Q: What does r2SCAN+rVV10 give for C6H14Cl4N4 (space group Pnnm)?
A: The electrons per atom (filled shells, Cl 3p) is 5.7 and the band centre from the valence band top (filled shells, Cl 3p) is -1.02 eV.